According to r²SCAN ΔSCF, a Ge substitutional on La paired with a native O interstitial in A-lanthanum oxide (charge -1, on the O site with 4 La at 2.37 to 2.45 Å, atom: Ge with 4 O at 1.74 to 1.80 Å, part of the defect) (remark: such values missed their lab check) has a Ge 2p BE shift referenced to the germanium-on-lanthanum defect with charge +1 of -0.69 eV, a Ge 2p initial-state CLS vs. Ge_La (q = +1) of -0.67 eV and a final-state contribution to the Ge 2p core-level shift relative to Ge on the La site in charge state +1 of -0.02 eV.

At the PBEsol ΔSCF on HSE06 geometries level, a Ge atom (bonded to 3 Si at 2.37 to 2.40 Å and 1 Ge at 2.44 Å; 3.9 Å from the defect's centre; 4.9 Å into the Si0.5Ge0.5 from the interface) at a Ge vacancy (charge 0; 2.1 Å into the Si0.5Ge0.5 from the interface) in a stack of fully strained Si0.5Ge0.5 on Si(001) (remark: atoms' shifts narrowly missed their lab check; one small model of the interface) shows a Ge 2p core-level shift relative to the same atom in the defect-free structure of -0.11 eV, a Ge 2p binding-energy shift excluding final-state screening, vs. the same atom with no defect of -0.05 eV and a final-state component of the Ge 2p CLS vs. the same atom in the defect-free cell of -0.06 eV.

At the HSE06 ΔSCF on r²SCAN geometries level, Be on Ga's site next to Ge on Ga's site in wurtzite GaN (P63mc) (charge 0, atom: Ge with 4 N at 1.86 to 1.91 Å, part of the defect) (remark: such values missed their lab check) shows a Ge 2p BE shift referenced to the germanium-on-gallium defect with charge +1 of -0.51 eV.